DFT results

crystal; symmetry; case; functional; remark; surface energy per unit area [J/m^2]; experimental value
NiPt; R-3m; (10-10) surface, 5.4 Å film; LDA; -; 2.5; -
BaSrCuO₃ (010) surface; Imm2; 4.0 Å film; LDA; -; 0.9; -
CdHgSeTe (112̄0) surface; R3m; 6.7 Å film; RPBE; doubtful: it includes the strain energy of another functional's geometry; 0.1; -
thortveitite (Sc2Si2O7); C2/m; (110) surface, 5.1 Å film; SevenNet-0 (machine-learned potential); -; 0.9; -
WZ gallium arsenide (112̄0) surface; -; 8.0 Å film; PBEsol; -; 0.6; GaAs (zinc-blende, F-43m): surface energy 0.86 J/m² ((110) face)
Na2PtC2; P-3m1; (11-20) surface, 4.5 Å film; PBE; -; 0.4; -
SrZn₂Ag (110) surface; P4/mmm; 12.1 Å film; RPBE; doubtful: it includes the strain energy of another functional's geometry; 0.1; -
Cu₂As (001) surface; P4/nmm; 11.9 Å film; PBE+D3(BJ); doubtful: it includes the strain energy of another functional's geometry; 1.3; -
GaVGe2; P3m1; (11-20) surface, 8.2 Å film; PBE; doubtful: it includes the strain energy of another functional's geometry; 0.3; -
ScCdInO₄ (112̄0) surface; R3m; 5.2 Å film; PBE; -; 1.0; -
ordered Hf₀.₈Zr₀.₂N (010) surface; Immm; 4.5 Å film; PBE; -; 1.5; -
LiFeP; P4/nmm; (100) surface, 5.5 Å film; PBE; doubtful; 1.7; -
AgAl (112̄0) surface; R3̄m; 4.4 Å film; PET-MAD-S 1.6 (machine-learned potential); -; 1.2; -
Ru₂CoPtAl₄ (110) surface; P4/mmm; 8.4 Å film; PBEsol; -; 2.2; -
rutile vanadium dioxide (001) surface; P4₂/mnm; 4.2 Å film; PBEsol; -; 1.7; -
Li₂CuAlAs₂ (112̄0) surface; R3m; 8.3 Å film; PBEsol; -; 0.5; -